Simulation summary

Compound, Symmetry, System, Theory, Remark, Enthalpy relative to the Fd-3m phase [meV atom⁻¹]
TiO2, P41212, at 4.5 GPa, PW91, doubtful: it includes the strain energy of another functional's geometry, -165.1